Computed values

O-site vacancy in amorphous quaternary In–Ga–Zn–O, In:Ga:Zn = 2:1:2 / HSE06 (relaxed in HSE06) + transition-state theory with r2SCAN prefactors (remark: a learned potential made the glass; not checked against measurements) / SD over samples of the activation energy for defect diffusion (charge +2, 100–400 °C): 0.11 eV
H_i in a-In-Ga-Sn-O (In:Ga:Sn = 4:1:1) / DD-PBE0 + transition-state theory with r2SCAN prefactors (remark: a learned potential made the glass; the activation energy is too high, to judge by measurements on In-Ga-Zn oxides) / SD over samples of the activation energy for defect diffusion (charge +1, 100–400 °C): 0.16 eV